First-principles data

BiNiReO6 [No. 9]
functional: PBEsol+U
largest longitudinal piezoelectric stress coefficient: 0.29 C/m²
hydrostatic piezoelectric coefficient: 8.2 pC/N